Simulation summary

At the r2SCAN+D3(BJ) level, Sr2AuO2Br (R-3m) (remark: without LO-TO splitting) shows a highest optical phonon frequency at Γ of 600 cm^-1.